When the strontium cadmium chloride Sr3CdCl8 [R-3m] is calculated with vdW-DF3-opt2, the V/N is 28.7 Å³/atom.
We ran r2SCAN on the lithium manganese fluoride LiMnF3 [R3] and found that its V/N is 11.2 Å³/atom.
We ran r2SCAN on Sr2CuO2F2 [I4/mmm] and found that its V/N is 14.3 Å³/atom.
We ran HSE06+D3 on vanadium(II) bromide [P-3m1] and found that its V/N is 24.2 Å³/atom.